Within r2SCANh, NaRuF6 (R-3) (+1% biaxial strain in (0001), no Poisson relaxation) is found to have a largest single-site spin moment (m$_{max}$) of 2.250 Bohr magnetons.
Li$_2$CaMgBr$_4$Cl$_2$ (P1) (uniaxial strain ∥ [010]: -1%) was studied in HSE, where its computed VBM–CBM gap equals 5.89 eV.
Within WC, Ta$_2$Mo$_2$CN (P-3m1) is found to have an electronic DOS in a window of about ±0.2 eV centered on the Fermi energy of 0.557 states/eV per atom.
Sr2B2S5 (P1) was studied in DSH, where its computed VBM–CBM gap equals 4.84 eV.
In$_2$Te (C2/m) was studied in GGA-PBEsol, where its b equals 4.367 angstrom, its c lattice constant equals 6.502 angstrom, its ρ equals 6.707 g cm⁻³, its average nearest-neighbor distance equals 3.057 angstrom and its lattice angle β of the conventional cell equals 108.2 degrees. Experimentally, In2Te (phase not stated) has a density of 6.47 g/cm³.
W3TiCN3 (P4mm) was studied in BEEF-vdW, where its electronic DOS in a window of about ±0.2 eV centered on the Fermi energy equals 0.459 states/eV per atom.
Within MS1, VF$_2$Cl$_2$ (P2/c) (at a pressure of 3 GPa) is found to have a magnetic moment of 0.20 Bohr magnetons per atom.
Within r²SCAN, SnGe$_3$Si$_6$ (R3m) (remark: doubtful: the gap is so narrow that the bands may be inverted) is found to have a hole effective mass m$_h$* harmonically averaged over directions of 0.182 m₀.
Within r²SCAN, BaMg2P2O8 (R-3) is found to have a hole effective mass m$_h$* harmonically averaged over directions of 2.218 m₀.
Within rev-vdW-DF2, Na$_4$GaBr$_5$ (I4/m) is found to have an average electron effective mass of 0.46 m₀.
Ga2GeSe (I-42d) was studied in GGA-PBEsol (remark: without LO-TO splitting), where its highest-frequency Γ mode without LO–TO splitting equals 289 cm^-1.
Within r2SCAN0, cubic CdS (F-43m) is found to have a computed E$_g$ (direct) of 3.034 eV. Experimentally, it has a band gap of 2.42 eV (sphalerite, 298 K).
ScInSe$_3$ (P2$_1$/m) was studied in PET-OMAD-S (machine-learned potential), where its formation energy equals -1.08 eV per atom.
HgCd$_3$S$_3$Se (R3m) was studied in r²SCAN, where its formation energy equals -0.66 eV per atom.
Li$_2$InGaSeTe$_3$ (P1) (at a pressure of 6 GPa) was studied in M08-SO, where its computed VBM–CBM gap equals 2.70 eV.
Within r2SCAN-L, AgSn$_2$ (I4/mcm) is found to have a volume per atom of 24.1 Å³/atom.
Within MACE-MPA-0 (machine-learned potential), Gd$_2$BiO$_2$ (I4/mmm) is found to have a volume per atom of 21.2 Å³/atom.
BaMgPt$_2$In (I-4m2) was studied in GGA-PBEsol, where its min. optical phonon freq. at Γ (imag. as negative) equals 78.90 cm^-1, its ab-plane electron-phonon resistivity at 300 K equals 16.21 micro-ohm cm, its phonon-limited resistivity along the c axis at 300 K equals 16.57 micro-ohm cm, its e-ph coupling constant equals 0.320 and its mean free path of electrons at 300 K equals 9.770 nm.
LiGaSe$_2$ (I-42d) was studied in GGA-PBEsol, where its average electron effective mass equals 0.23 m₀.
ScAlN$_2$ (R3m) was studied in PET-OMAD-S (machine-learned potential), where its min. optical phonon freq. at Γ (imag. as negative) equals 164.6 cm^-1, its orientation-averaged phonon thermal conductivity at 300 K equals 81.51 W m-1 K-1, its κ$_{lat}$ ⊥ c at 300 K equals 95.71 W m-1 K-1, its c-axis lattice thermal conductivity at 300 K equals 53.09 W m-1 K-1 and its isotopically pure lattice thermal conductivity κ$_{pure}$ at 300 K, averaged over x, y and z equals 81.57 W m-1 K-1.
Fe3N2 (I4/mmm) (+1.5% uniaxial strain along [100]) was studied in GGA-PBEsol (remark: not the ground state), where its magnetic moment equals 0.00 Bohr magnetons per atom.
Within GGA-PBEsol, tetragonal SiS$_2$ ((100) plane strained biaxially by +0.8%) is found to have an E$_{strain}$ of 0.606 meV per atom and an avg. in-plane stress (+ = tension) of 0.559 GPa.
Sc$_2$Pd$_3$Pt (R-3m) was studied in GGA-PBEsol, where its elastic stiffness c33 equals 289.6 GPa, its elastic stiffness c44 equals 62.39 GPa, its Voigt-Reuss-Hill Poisson ratio ν$_{VRH}$ equals 0.323, its polycrystalline longitudinal sound velocity equals 5.062 km/s, its S-wave velocity of the polycrystalline material equals 2.588 km/s and its elastic-constant Debye temperature T$_D$ equals 336.8 K.
Mg2GaSi (Amm2) was studied in HSE, where its electronic DOS in a window of about ±0.2 eV centered on the Fermi energy equals 0.151 states/eV per atom, its mean magnitude of the group velocity on the Fermi surface equals 10.59 10⁵ m/s, its shear modulus (VRH average) equals 33.62 GPa, its E$_{VRH}$ equals 85.17 GPa, its Voigt-Reuss-Hill Poisson ratio ν$_{VRH}$ equals 0.267 and its polycrystalline longitudinal sound velocity equals 5.801 km/s.
InB$_4$Sb$_5$ (Imm2) was studied in HSE, where its electronic DOS in a window of about ±0.2 eV centered on the Fermi energy equals 0.039 states/eV per atom.
HgZnSeTe (I2$_1$2$_1$2$_1$) (at a pressure of 8 GPa) was studied in GGA-PBEsol (remark: without LO-TO splitting), where its highest-frequency Γ mode without LO–TO splitting equals 266 cm^-1.
AlB2P2As (I-4m2) (-1% biaxial strain in the (001) plane) was studied in GGA-PBEsol, where its E$_{strain}$ equals 2.347 meV per atom and its avg. in-plane stress (+ = tension) equals -2.505 GPa.
Within GGA-PBEsol, scheelite-type BaMoO$_4$ (I4$_1$/a) ((001) biaxial strain, ε$_∥$ = +1.5%, ε$_⊥$ = 0) is found to have a computed VBM–CBM gap of 4.03 eV. In experiments on unstrained BaMoO4 (scheelite, I41/a), the optical gap is 4.3 eV (powder, solid-state synthesis at 900 C, crystallite size 154 nm, UV-Vis absorption).
Within HSE, LaYBi2 (R-3m) (-1% biaxial strain in the (10-10) plane) is found to have a computed VBM–CBM gap of 0.00 eV.
VWB4 (Immm) was studied in r²SCAN, where its volume per atom equals 8.3 Å³/atom.
Within optB86b-vdW, Mn2CoPt (P4/mmm) is found to have a volume per atom of 11.9 Å³/atom.
Within rSCAN, AgIr7 (P4/mmm) is found to have an electronic DOS in a window of about ±0.2 eV centered on the Fermi energy of 0.863 states/eV per atom.